Formula; Symmetry; Functional; Energy of formation [eV/atom]; observed
K2Si4O9; P63/m; MS2; -2.68; K2Si4O9 (phase not stated): formation enthalpy -1035 kcal/mol, or -2.9921 eV/atom (298 K, crystalline, from the elements)